formula	system	theory	restoring force F acting on the recoiling F atom at 6.12 fs [eV/Å]	restoring force F acting on the recoiling F atom at 12.89 fs [eV/Å]	restoring force F acting on the recoiling F atom at 19.12 fs [eV/Å]	restoring force F acting on the recoiling F atom at 27.3 fs [eV/Å]	restoring force F acting on the recoiling F atom at 36.16 fs [eV/Å]	restoring force F acting on the recoiling F atom at 43.66 fs [eV/Å]
hydroxylated monoclinic HfO2(-111) surface (terminal OH 2.3 nm⁻², bridging OH 2.3 nm⁻²) after adding HF at 0.8 nm⁻²	recoil ejection of F from the surface, single recoil event of 8.036 eV, F knocked outward at 0° to the surface normal, starting 0.16 Å below the highest atom, 1 F-Hf bond to the substrate, 1.31 nm² supercell at 0 K	r2SCAN molecular dynamics	2.85	2.25	1.67	1.20	0.85	0.63